Simulation summary

Task: estimate the DD-PBE0 on HSE06 geometries result for Ga on Sn's site next to In on Sn's site in rutile SnO2 (space group P42/mnm) (charge -1, spin 1/2, about Cs symmetry, nucleus: In with 6 O at 2.11 to 2.28 Å, part of the defect, 2.28 Å from the atom with the most spin).
Answer: NQCC of ¹¹⁵In 157 MHz and Voronoi spin population of the atom -0.004 electrons

Task: estimate the DD-PBE0 on HSE06 geometries result for the V_In–N_O pair in c-In2O3 (charge +1, spin 1/2, on the In site with 6 O at a mean 2.19 Å, about C1 symmetry, nucleus: In with 6 O at 2.12 to 2.30 Å, 3.04 Å from the atom with the most spin) (remark: this charge is never the stable one).
Answer: NQCC of ¹¹⁵In 189 MHz and Voronoi spin population of the atom 0.008 electrons

Q: What does PBEsol on HSE06 geometries give for In on C's site in C (space group Fd-3m) (charge +1, spin 1, about C3v symmetry, nucleus: In with 12 C at 1.88 to 2.59 Å, part of the defect, 1.93 Å from the atom with the most spin)?
A: The NQCC of ¹¹⁵In is -634 MHz and the Voronoi spin population of the atom is 0.140 electrons.

Task: estimate the HSE06 hybrid DFT result for the W_In–Li_Zn pair in Ga1 In1 O4 Zn1 (space group P2/m, No. 10) (Ga and Zn ordered in rows, charge 0, spin 1, on the In site with 6 O at a mean 2.19 Å, about C1 symmetry, nucleus: In with 6 O at 2.15 to 2.25 Å, 3.3 Å from the atom with the most spin) (remark: sensitive to the k-mesh).
Answer: NQCC of ¹¹⁵In 161 MHz, η 0.69, Voronoi spin population of the atom 0.021 electrons, spin-up minus spin-down s occupation in the atom's PAW sphere 0.020 electrons, l = 1 component of the spin population in the atom's PAW sphere 0.006 electrons and N_d↑ − N_d↓ in the atom's PAW sphere 0.001 electrons

Task: estimate the r²SCAN on HSE06 geometries result for the V_Ga–In_Ga pair in wurtzite GaN (charge 0, spin 3/2, about Cs symmetry, nucleus: In with 4 N at 2.06 to 2.15 Å, part of the defect, 3.22 Å from the atom with the most spin).
Answer: NQCC of ¹¹⁵In -142 MHz and Voronoi spin population of the atom -0.002 electrons

Q: What does r²SCAN on HSE06 geometries give for In on Hf's site in HfO2 (space group Pca21) (charge 0, spin 1/2, about C1 symmetry, nucleus: In with 7 O at 2.07 to 2.47 Å, part of the defect, 2.47 Å from the atom with the most spin) (remark: a lower, rearranged state exists; the electron may be partly the host's own)?
A: The NQCC of ¹¹⁵In is -144 MHz and the Voronoi spin population of the atom is 0.000 electrons.